Calculated properties

Compound  Space group  Case  Method  Remark  Result  expt.
MgZn5S6  P3m1  -  DFT (r2SCAN)  -  lowest optical phonon at the zone centre (negative if imaginary) 39.26 cm⁻¹; mean lattice thermal conductivity at 300 K 21.29 W/(m K); lattice thermal conductivity across the c axis at 300 K 23.85 W/(m K); mean lattice thermal conductivity at 300 K with a single isotope of each element 22.37 W/(m K)  -
Hf3MoC2Si2  P3m1  -  PET-OMat-S (machine-learned potential)  -  lowest optical phonon at the zone centre (negative if imaginary) 70.32 cm⁻¹  -
calcium silver copper arsenide (Ca₂AgCuAs₂)  P6̄m2  -  hybrid DFT (HSE06)  -  lowest optical phonon at the zone centre (negative if imaginary) 28.60 cm⁻¹  -
LiSr$_2$NS  P4/mmm  -  SevenNet-l3i5 (machine-learned potential)  -  lowest optical phonon at the zone centre (negative if imaginary) 53.57 cm⁻¹  -
LuAlWO$_6$  P312  on the lattice of LaAlWO6  DFT (r2SCAN)  -  lowest optical phonon at the zone centre (negative if imaginary) -49.17 cm⁻¹; mean electronic relative permittivity 4.168; long-wavelength refractive index (mean over directions) 2.042; birefringence (extraordinary less ordinary index) -0.074  -
HfRu$_2$In  Fm$\bar{3}$m  -  DFT (LDA)  -  lowest optical phonon at the zone centre (negative if imaginary) 147.5 cm⁻¹  -
HfO$_2$  P4$_2$/nmc  +2.4% biaxial strain in the (100) plane, other dimensions held  DFT-PBEsol  -  lowest optical phonon at the zone centre (negative if imaginary) -83.99 cm⁻¹; mean electronic relative permittivity 5.125; long-wavelength refractive index (mean over directions) 2.264  unstrained HfO2 (phase not stated): electronic permittivity 4 (refractive index squared), refractive index 2.08 (at 600 nm, 298 K)
hexagonal barium nickelate  P6₃mc  +3% [112̄0] uniaxial strain, lateral dimensions fixed  DFT (r2SCAN)  doubtful  lowest optical phonon at the zone centre (negative if imaginary) 17.08 cm⁻¹; mean electronic relative permittivity 5.453; long-wavelength refractive index (mean over directions) 2.335  -
Na2HgSe2  I4/mmm  -  N12  -  lowest optical phonon at the zone centre (negative if imaginary) 12.00 cm⁻¹; mean electronic relative permittivity 4.484; long-wavelength refractive index (mean over directions) 2.117  -
TiCoGe  P$\bar{6}$2m  -1.2% uniaxial strain along [11-20]  DFT (r2SCAN)  -  lowest optical phonon at the zone centre (negative if imaginary) 21.87 cm⁻¹  -
Ti$_3$Co  Immm  +1.5% shear strain between [100] and [001]  DFT (r2SCAN)  -  lowest optical phonon at the zone centre (negative if imaginary) 143.5 cm⁻¹  -
PtNi$_2$Co$_3$  P4/mmm  on the lattice of PtNi2Al3  PET-OMat-S (machine-learned potential)  -  lowest optical phonon at the zone centre (negative if imaginary) 75.43 cm⁻¹  -
CoRh$_2$In  Fm$\bar{3}$m  -  hybrid DFT (HSE06)  -  lowest optical phonon at the zone centre (negative if imaginary) 176.3 cm⁻¹  -
TaPt$_2$Cu  Pmmm  -  EAM (force field)  -  lowest optical phonon at the zone centre (negative if imaginary) 37.94 cm⁻¹  -
AgMn$_2$GaTe$_4$  I$\bar{4}$2m  -  HISS  -  lowest optical phonon at the zone centre (negative if imaginary) 41.07 cm⁻¹  -
Bi4Sb2S3  P-3m1  +0.75% biaxial strain in the (0001) plane  r²SCAN+D3(BJ)  -  lowest optical phonon at the zone centre (negative if imaginary) -59.75 cm⁻¹  -